Simulation summary

Compound & Space group & System & Functional & Result \\
\hline
BiSeBr & P3m1 & - & DFT-LDA & harmonic mean of the directional hole effective masses 0.700 m_e \\
Co2PtNi4 & Imm2 & (010) surface, 8.7 Å film & r2SCAN-L & work function Φ 4.82 eV \\